Simulation summary

## K$_{2}$LiCdCl$_{5}$ (Cmc2$_{1}$)
r²SCAN+rVV10 results
high-frequency edge of the phonon DOS: 460 cm^-1
highest LO phonon frequency at Γ: 460 cm^-1
phonon band centre: 155 cm^-1
Θ$_{D}$ from the first moment of the phonon DOS: 297 K
largest phonon band gap: 71 cm^-1
zero-point energy: 28.8 meV/atom

## AuIn$_{5}$Se$_{8}$ (F-43m)
r²SCAN+rVV10 results
remark: may be too low, without LO-TO splitting
high-frequency edge of the phonon DOS: 233 cm^-1

## nevskite (BiSe) (P-3m1)
r²SCAN+rVV10 results
remark: may be too low, without LO-TO splitting
high-frequency edge of the phonon DOS: 175 cm^-1

## SrCo$_{2}$(AsO$_{4}$)$_{2}$ (R-3)
r²SCAN+U results
high-frequency edge of the phonon DOS: 925 cm^-1
highest LO phonon frequency at Γ: 921 cm^-1
phonon band centre: 368 cm^-1
Θ$_{D}$ from the first moment of the phonon DOS: 706 K
largest phonon band gap: 241 cm^-1
zero-point energy: 68.5 meV/atom